Calculated properties

Compound, Symmetry, Case, lab value, Method, Remark, Result
NaLiZnSe2, Cm, -, -, HSE, -, computed energy gap 2.19 eV
MgIr3, "Imm2, No. 44", -, -, LDA, -, computed energy gap 0.00 eV
Zr4InO2Se, "P-6m2, No. 187", -, -, SevenNet-0 (machine-learned potential), -, compression modulus 186 GPa
Al2Se5, "C2/m, No. 12", -3% [010] uniaxial strain, -, r2SCAN+D3(BJ), -, strain energy per atom 6.920 meV per atom; stress along the uniaxial loading direction (positive for tension) -3.023 GPa
Sn2NbTe2, I4/mmm, -, -, optB88-vdW, without LO-TO splitting, highest Γ-point phonon frequency 150 cm^-1
L11 PtPd, R-3m, -, -, HSE, doubtful: it includes the strain energy of another functional's geometry, ΔHf -0.04 eV atom⁻¹
ilmenite-type ZnGeO3, R-3, "+3% biaxial strain in the (11-20) plane, other dimensions held", -, WC, -, computed smallest valence-to-conduction band gap at the same k-point 2.077 eV
RhNiIn2, P4/mmm, -, -, WC, -, average DOS within approximately ±0.4 eV of the Fermi level 0.578 states/eV per atom
CdHg2Zn2S5, "I-4m2, No. 119", -, -, r²SCAN, -, V/N 23.1 Å3/atom
ZrTe2, "R-3m, No. 166", -, ZrTe2 (P-3m1): density 6.38 g/cm³, r2SCAN+D3(BJ), -, lattice parameter a 3.984 Å; lattice parameter c 41.09 Å; density 6.109 g/cm^3; mean nearest-neighbor separation 2.902 Å
ScPO4, "P2/c, No. 13", -, -, vdW-DF, doubtful, electron effective mass m* 1.39 m_e
ZrMoSe3Te, P3m1, -, -, OFR2, doubtful: it includes the strain energy of another functional's geometry, ΔHf -0.84 eV atom⁻¹
IrCu, "I41/amd, No. 141", cell parameters taken from IrRh, -, GGA-PBEsol, -, "average DOS within approximately ±0.2 eV of the Fermi level 1.049 states/eV per atom; ⟨vF⟩ 2.744 10⁵ m/s; direction-averaged ωp 4.460 eV; intraband plasma energy for polarisation parallel to the basal plane 4.710 eV; Drude plasma energy ħω_p along the c axis 3.910 eV; bulk resistivity × MFP, directional mean 9.212 10⁻¹⁶ Ω m²"
La3LuO6, P3m1, +1.2% uniaxial strain along [0001], -, PET-OMat-S (machine-learned potential), -, strain energy per atom 0.595 meV per atom; stress along the uniaxial loading direction (positive for tension) 1.042 GPa
BeCu2Br4, "I-42m, No. 121", -, -, PET-OMAD-S (machine-learned potential), -, G_Hill 12.91 GPa; Young's modulus (Voigt–Reuss–Hill average) 33.72 GPa; elastic modulus C11 39.25 GPa; elastic modulus C12 19.00 GPa; elastic modulus C13 26.14 GPa; elastic modulus C33 43.29 GPa
SnSi6C, P-42m, -2.4% biaxial strain in the (001) plane, -, r²SCAN, -, strain energy per atom 13.29 meV per atom; mean biaxial stress (tension positive) -4.880 GPa
Sn3Si7, "I-4m2, No. 119", +1.5% [110] uniaxial strain, -, r²SCAN, -, strain energy per atom 1.585 meV per atom; stress along the uniaxial loading direction (positive for tension) 1.444 GPa
Tl2SBr5Cl, I4mm, -, -, r²SCAN, doubtful: the cell and its end members may not have kept one structure, enthalpy of mixing ΔH_mix from the Fm-3m end members Tl2SCl6 and Tl2SBr6 2.422 meV per atom
AgGaP2Se2S4, "P1, No. 1", -, -, HLE17, -, electron effective mass m* 0.39 m_e
K2PtF6, "Fm-3m, No. 225", -, -, HSE, -, computed energy gap 4.97 eV
PbTe3, "P4/mmm, No. 123", -, -, AM05, "doubtful: the k-mesh, or the interpolation on it, may be too coarse", average DOS within approximately ±0.2 eV of the Fermi level 0.428 states/eV per atom; ⟨vF⟩ 10.78 10⁵ m/s
Fr3OI, "P63/mmc, No. 194", -, -, r2SCAN+D3(BJ)-ATM, doubtful: it includes the strain energy of another functional's geometry, ΔHf -1.49 eV atom⁻¹
In2Ga2AlSb5, R3m, -, -, HSE, -, computed smallest valence-to-conduction band gap at the same k-point 0.347 eV; hole effective mass (harmonic mean over directions) 0.076 m_e
ScGaAlN3, Imm2, +0.75% uniaxial strain along [010], -, GGA-PBEsol, -, lowest ω_opt(Γ) (< 0 if imaginary) 124.9 cm^-1